First-principles data

Crystal & Symmetry & Functional & Vzz at the Nb nucleus [×10²¹ V/m²] & EFG asymmetry parameter η at the Nb site & Size of the Nb NMR quadrupolar coupling CQ [MHz] & Highest Nb NQR frequency [MHz] & Vzz at the Cu nucleus [×10²¹ V/m²] & EFG asymmetry parameter η at the Cu site \\
\hline
NbPt2Cu & Pmmn & r2SCAN & 2.04 & 0.40 & 15.8 & 2.60 & 2.18 & 0.51 \\